Simulation summary

According to AFQMC on cohesion (against r²SCAN), LiI in P63mc has a ΔE_coh (AFQMC − DFT) of 0.14 eV/atom.
At the AFQMC on cohesion (against r²SCAN+rVV10) level, silver monobromide in #194 shows a ΔE_coh (AFQMC − DFT) of -0.13 eV/atom.